Relaxed structures from a DFT study of CH3 adsorbed on Si-terminated NbSi2(10-12) precovered with 6.5 Br per nm²

They can include metastable forms and reference structures, such as a clean host or a free molecule. Learned potentials proposed many of the starting structures, and made any amorphous part.

A slab (Br10CH3Nb27Si60), relaxed in rev-vdW-DF2 with the first 45 atoms held:
101
Lattice="14.3393 0 0 -4.658 10.7008 0 0 0 22.5" pbc="T T F"
Si 10.837 1.617 6
Si 6.56 2.243 6.037
Si -0.275 5.184 6
Si 9.787 5.81 6.037
Si 2.952 8.751 6
Si -1.325 9.377 6.037
Si 13.782 0.504 6.487
Si 2.67 4.071 6.487
Si 5.897 7.638 6.487
Nb 8.364 0.541 6.881
Si 4.105 1.081 6.863
Nb 11.592 4.108 6.881
Si 7.332 4.648 6.863
Nb 0.479 7.674 6.881
Si 10.559 8.215 6.863
Nb 0.284 2.986 7.313
Nb 3.511 6.553 7.313
Nb 6.738 10.12 7.313
Nb 1.702 0.082 7.744
Nb 4.929 3.648 7.744
Nb 8.156 7.215 7.744
Si 9.119 3.031 7.763
Si -1.993 6.598 7.763
Si 1.234 10.165 7.763
Si 12.238 1.901 8.138
Si 1.126 5.468 8.138
Si 4.353 9.035 8.138
Si 6.803 2.023 8.588
Si 2.526 2.649 8.626
Si 10.03 5.59 8.588
Si 5.753 6.216 8.626
Si -1.082 9.157 8.588
Si 8.981 9.783 8.626
Si 9.748 0.911 9.076
Si -1.364 4.478 9.076
Si 1.863 8.045 9.076
Nb 4.331 0.947 9.47
Si 0.071 1.487 9.451
Nb 7.558 4.514 9.47
Si 3.298 5.054 9.451
Nb 10.785 8.081 9.47
Si 6.525 8.621 9.451
Nb 10.589 3.393 9.901
Nb -0.523 6.96 9.901
Nb 2.704 10.526 9.901
Nb 12 0.489 10.267
Si 5.071 3.428 10.319
Nb 0.906 4.069 10.344
Si 8.324 7.003 10.319
Nb 4.125 7.63 10.286
Si -2.793 10.597 10.351
Si 8.193 2.292 10.701
Si 11.398 5.868 10.681
Si 0.339 9.414 10.723
Si 1.753 6.678 11.122
Si 4.95 10.201 11.136
Si 12.852 3.065 11.194
Si 5.956 5.991 11.185
Si 9.156 9.551 11.221
Si 2.699 2.442 11.382
Si 8.942 4.892 11.736
Si 5.674 1.35 11.827
Si -2.16 8.453 11.786
Nb 3.591 4.997 11.945
Nb 0.231 1.356 12.038
Si -0.805 5.399 12.017
Nb 6.727 8.526 11.982
Si 2.59 9 12.124
Si 10.42 1.832 12.152
Nb 6.566 3.8 12.395
Nb 9.8 7.342 12.431
Nb 3.348 0.15 12.488
Nb 7.984 0.798 12.834
Nb 11.17 4.371 12.816
Si 12.188 0.199 12.863
Si 4.444 7.515 12.872
Nb 0.173 7.848 12.859
Si 1.294 4.887 12.983
Si 7.431 6.335 13.091
Si -3.716 9.902 13.187
Si 4.23 2.818 13.32
Si 8.847 3.119 13.489
Si -2.219 6.641 13.507
Si 1.006 10.204 13.503
Si 5.224 9.921 13.745
Si 12.495 2.372 13.828
Si 2.406 6.826 13.934
Br 0.749 2.886 14.34
Br 6.484 5.192 14.903
Br 9.577 8.574 14.903
Br -1.945 10.653 15.108
C 4.074 2.943 15.213
Br 6.823 0.376 15.341
Br 9.911 4.182 15.292
Br -0.944 7.306 15.34
H 3.998 4.008 15.473
H 3.205 2.416 15.617
H 4.98 2.523 15.674
Br 5.56 9.25 15.913
Br 12.368 1.612 16.01
Br 2.725 6.489 16.163

A slab (Br10CH3Nb27Si60), relaxed in rev-vdW-DF2 with the first 45 atoms held:
101
Lattice="14.3393 0 0 -4.658 10.7008 0 0 0 22.5" pbc="T T F"
Si 10.837 1.617 6
Si 6.56 2.243 6.037
Si -0.275 5.184 6
Si 9.787 5.81 6.037
Si 2.952 8.751 6
Si -1.325 9.377 6.037
Si 13.782 0.504 6.487
Si 2.67 4.071 6.487
Si 5.897 7.638 6.487
Nb 8.364 0.541 6.881
Si 4.105 1.081 6.863
Nb 11.592 4.108 6.881
Si 7.332 4.648 6.863
Nb 0.479 7.674 6.881
Si 10.559 8.215 6.863
Nb 0.284 2.986 7.313
Nb 3.511 6.553 7.313
Nb 6.738 10.12 7.313
Nb 1.702 0.082 7.744
Nb 4.929 3.648 7.744
Nb 8.156 7.215 7.744
Si 9.119 3.031 7.763
Si -1.993 6.598 7.763
Si 1.234 10.165 7.763
Si 12.238 1.901 8.138
Si 1.126 5.468 8.138
Si 4.353 9.035 8.138
Si 6.803 2.023 8.588
Si 2.526 2.649 8.626
Si 10.03 5.59 8.588
Si 5.753 6.216 8.626
Si -1.082 9.157 8.588
Si 8.981 9.783 8.626
Si 9.748 0.911 9.076
Si -1.364 4.478 9.076
Si 1.863 8.045 9.076
Nb 4.331 0.947 9.47
Si 0.071 1.487 9.451
Nb 7.558 4.514 9.47
Si 3.298 5.054 9.451
Nb 10.785 8.081 9.47
Si 6.525 8.621 9.451
Nb 10.589 3.393 9.901
Nb -0.523 6.96 9.901
Nb 2.704 10.526 9.901
Nb 12.001 0.491 10.271
Si 5.088 3.436 10.309
Nb 0.89 4.084 10.341
Si 8.315 6.996 10.319
Nb 4.135 7.621 10.293
Si -2.789 10.582 10.355
Si 8.207 2.298 10.704
Si 11.381 5.865 10.685
Si 0.336 9.407 10.721
Si 1.753 6.677 11.12
Si 4.957 10.191 11.134
Si 2.631 2.392 11.215
Si 12.843 3.073 11.198
Si 9.148 9.554 11.21
Si 5.978 6.001 11.299
Si 5.73 1.287 11.759
Si 8.888 4.915 11.784
Si -2.148 8.448 11.789
Nb 3.58 4.987 11.941
Nb 0.228 1.375 12.039
Si -0.819 5.401 12.024
Nb 6.75 8.516 11.98
Si 2.592 8.989 12.109
Si 10.419 1.834 12.179
Nb 6.542 3.738 12.416
Nb 9.792 7.353 12.408
Nb 3.359 0.177 12.527
Nb 8.002 0.774 12.826
Nb 11.15 4.377 12.825
Si 12.211 0.193 12.867
Si 4.452 7.518 12.882
Nb 0.169 7.853 12.857
Si 1.282 4.862 12.982
Si 4.209 2.736 13.072
Si -3.707 9.892 13.117
Si 7.408 6.315 13.322
Si 8.81 3.122 13.509
Si -2.23 6.649 13.509
Si 1.03 10.186 13.513
Si 5.253 9.927 13.739
Si 12.514 2.389 13.812
Si 2.404 6.79 13.929
Br 0.823 2.89 14.347
Br 9.764 8.655 14.926
Br 5.381 3.4 15.027
Br 3.033 0.351 15.175
C 7.014 6.296 15.184
Br 6.906 0.242 15.338
Br 9.909 4.161 15.305
H 5.925 6.28 15.333
Br -0.981 7.42 15.328
H 7.401 7.221 15.635
H 7.455 5.43 15.69
Br 12.419 1.654 16.002
Br 5.532 9.438 15.96
Br 2.77 6.37 16.134

A slab (Br10CH3Nb27Si60), relaxed in rev-vdW-DF2 with the first 45 atoms held:
101
Lattice="14.3393 0 0 -4.658 10.7008 0 0 0 22.5" pbc="T T F"
Si 10.837 1.617 6
Si 6.56 2.243 6.037
Si -0.275 5.184 6
Si 9.787 5.81 6.037
Si 2.952 8.751 6
Si -1.325 9.377 6.037
Si 13.782 0.504 6.487
Si 2.67 4.071 6.487
Si 5.897 7.638 6.487
Nb 8.364 0.541 6.881
Si 4.105 1.081 6.863
Nb 11.592 4.108 6.881
Si 7.332 4.648 6.863
Nb 0.479 7.674 6.881
Si 10.559 8.215 6.863
Nb 0.284 2.986 7.313
Nb 3.511 6.553 7.313
Nb 6.738 10.12 7.313
Nb 1.702 0.082 7.744
Nb 4.929 3.648 7.744
Nb 8.156 7.215 7.744
Si 9.119 3.031 7.763
Si -1.993 6.598 7.763
Si 1.234 10.165 7.763
Si 12.238 1.901 8.138
Si 1.126 5.468 8.138
Si 4.353 9.035 8.138
Si 6.803 2.023 8.588
Si 2.526 2.649 8.626
Si 10.03 5.59 8.588
Si 5.753 6.216 8.626
Si -1.082 9.157 8.588
Si 8.981 9.783 8.626
Si 9.748 0.911 9.076
Si -1.364 4.478 9.076
Si 1.863 8.045 9.076
Nb 4.331 0.947 9.47
Si 0.071 1.487 9.451
Nb 7.558 4.514 9.47
Si 3.298 5.054 9.451
Nb 10.785 8.081 9.47
Si 6.525 8.621 9.451
Nb 10.589 3.393 9.901
Nb -0.523 6.96 9.901
Nb 2.704 10.526 9.901
Nb 11.997 0.526 10.337
Si 5.086 3.431 10.317
Nb 0.907 4.049 10.305
Si 8.314 6.997 10.348
Nb 4.116 7.628 10.273
Si -2.787 10.589 10.278
Si 8.15 2.299 10.682
Si 11.449 5.828 10.717
Si 0.338 9.434 10.693
Si 12.878 3.088 11.105
Si 1.731 6.63 11.138
Si 5.917 5.985 11.205
Si 9.015 9.499 11.182
Si 4.954 10.208 11.201
Si 2.775 2.461 11.28
Si -2.076 8.356 11.68
Si 5.671 1.352 11.759
Si 8.956 4.864 11.779
Nb 0.392 1.432 12.044
Si 10.281 1.837 12.015
Nb 3.523 4.955 11.988
Nb 6.671 8.507 12.043
Si -0.635 5.436 12.117
Si 2.529 8.973 12.184
Nb 3.311 0.178 12.355
Nb 6.558 3.789 12.405
Nb 9.814 7.277 12.504
Nb 7.915 0.814 12.824
Nb 0.119 7.932 12.832
Si -3.668 9.705 12.837
Si 1.218 4.005 12.895
Nb 11.276 4.283 12.86
Si 4.326 7.328 12.87
Si 12.379 1.339 12.983
Si 7.402 6.322 13.108
Si 4.202 2.741 13.322
Si 8.868 3.08 13.512
Si -2.211 6.635 13.516
Si 0.903 10.285 13.501
Si 2.028 6.39 13.752
Si 4.611 9.52 13.811
Si -0.843 3.317 13.921
Br 7.282 10.046 14.325
Br 1.597 0.545 14.568
Br 6.549 5.102 14.927
C 3.854 2.713 15.202
Br 9.49 7.526 15.162
Br 6.665 0.613 15.3
Br 10.115 3.868 15.323
Br -1.08 7.581 15.324
H 2.811 3.001 15.395
H 4.052 1.735 15.655
H 4.487 3.468 15.689
Br 2.299 5.875 15.969
Br 4.537 8.813 16.008
Br -0.53 2.965 16.154

A slab (Br10Nb27Si60), relaxed in rev-vdW-DF2 with the first 45 atoms held:
97
Lattice="14.3393 0 0 -4.658 10.7008 0 0 0 22.5" pbc="T T F"
Si 10.837 1.617 6
Si 6.56 2.243 6.037
Si -0.275 5.184 6
Si 9.787 5.81 6.037
Si 2.952 8.751 6
Si -1.325 9.377 6.037
Si 13.782 0.504 6.487
Si 2.67 4.071 6.487
Si 5.897 7.638 6.487
Nb 8.364 0.541 6.881
Si 4.105 1.081 6.863
Nb 11.592 4.108 6.881
Si 7.332 4.648 6.863
Nb 0.479 7.674 6.881
Si 10.559 8.215 6.863
Nb 0.284 2.986 7.313
Nb 3.511 6.553 7.313
Nb 6.738 10.12 7.313
Nb 1.702 0.082 7.744
Nb 4.929 3.648 7.744
Nb 8.156 7.215 7.744
Si 9.119 3.031 7.763
Si -1.993 6.598 7.763
Si 1.234 10.165 7.763
Si 12.238 1.901 8.138
Si 1.126 5.468 8.138
Si 4.353 9.035 8.138
Si 6.803 2.023 8.588
Si 2.526 2.649 8.626
Si 10.03 5.59 8.588
Si 5.753 6.216 8.626
Si -1.082 9.157 8.588
Si 8.981 9.783 8.626
Si 9.748 0.911 9.076
Si -1.364 4.478 9.076
Si 1.863 8.045 9.076
Nb 4.331 0.947 9.47
Si 0.071 1.487 9.451
Nb 7.558 4.514 9.47
Si 3.298 5.054 9.451
Nb 10.785 8.081 9.47
Si 6.525 8.621 9.451
Nb 10.589 3.393 9.901
Nb -0.523 6.96 9.901
Nb 2.704 10.526 9.901
Nb 12.008 0.492 10.271
Si 5.077 3.423 10.326
Nb 0.898 4.079 10.34
Si 8.323 7.003 10.323
Nb 4.13 7.629 10.29
Si -2.802 10.584 10.35
Si 8.208 2.3 10.705
Si 11.389 5.874 10.686
Si 0.337 9.411 10.72
Si 1.756 6.683 11.117
Si 4.959 10.202 11.136
Si 12.847 3.07 11.199
Si 5.96 5.986 11.206
Si 9.171 9.568 11.24
Si 2.672 2.421 11.269
Si 8.934 4.895 11.742
Si 5.74 1.315 11.752
Si -2.143 8.454 11.773
Nb 0.237 1.382 12.036
Nb 3.569 4.995 11.964
Si -0.821 5.41 12.013
Nb 6.737 8.523 11.986
Si 2.606 8.99 12.106
Si 10.427 1.831 12.158
Nb 3.389 0.185 12.441
Nb 6.571 3.786 12.424
Nb 9.804 7.36 12.435
Nb 8.006 0.787 12.84
Nb 11.162 4.382 12.824
Si 12.21 0.202 12.868
Si 4.449 7.519 12.88
Nb 0.169 7.862 12.869
Si 1.267 4.903 12.975
Si 4.232 2.77 13.096
Si 7.432 6.343 13.129
Si -3.641 9.915 13.144
Si 8.85 3.116 13.498
Si -2.225 6.657 13.511
Si 1.055 10.192 13.491
Si 5.249 9.91 13.75
Si 12.483 2.378 13.826
Si 2.41 6.819 13.942
Br 0.679 2.97 14.358
Br 6.411 5.147 14.902
Br 9.774 8.667 14.936
Br 3.568 1.448 14.966
Br 9.897 4.194 15.3
Br -0.996 7.449 15.345
Br 6.922 0.3 15.351
Br 5.595 9.226 15.914
Br 12.346 1.624 16.012
Br 2.744 6.322 16.138
